Simulation summary

crystal & space group & functional & remark & formation enthalpy [eV per atom] \\
\hline
Rb$_2$Se$_2$Te & #36 & MACE-MPA-0+D3(BJ) (machine-learned potential) & - & -0.8 \\
LaMg$_2$Pt & #63 & DFT (PBEsol) & - & -0.7 \\
AlAsGaP & #156 & DFT (PBEsol) & - & -0.4 \\
Ge$_4$Si$_7$Sn$_5$ & #6 & optB86b-vdW & doubtful: it includes the strain energy of another functional's geometry & 0.2 \\
Al$_5$GaHf$_2$ & #21 & MACE-MPA-0 (machine-learned potential) & - & -0.4 \\
LaY2In6 & P6/mmm & DFT (PBEsol) & - & -0.5 \\
Mo$_4$TaW & #65 & DFT (PBEsol) & - & -0.1 \\
MoS$_8$TiV$_2$ & #25 & DFT (r2SCAN) & doubtful: it includes the strain energy of another functional's geometry & -1.1 \\
SeSiY$_2$ & #166 & PET-OMat-S (machine-learned potential) & - & -1.3 \\
Ni$_4$PtZr & #216 & DFT (PBEsol) & - & -0.5 \\
S$_5$Sc$_6$Se & #12 & SG4 & doubtful: it includes the strain energy of another functional's geometry & -1.9 \\
OSSi & #24 & AM05 & doubtful: it includes the strain energy of another functional's geometry & -1.6 \\
Cd2Zn2Hg2S3Se3 & Cm & DFT (PBEsol) & - & -0.5 \\
GeBiSbTe4 & Cm & DFT (LDA) & doubtful: it includes the strain energy of another functional's geometry & -0.1 \\
Ca2PdAl3 & P63/mmc & r2SCAN+SOC & doubtful: it includes the strain energy of another functional's geometry & -0.6 \\
S$_4$SnTi & #14 & DFT (LDA) & doubtful: it includes the strain energy of another functional's geometry & -0.8 \\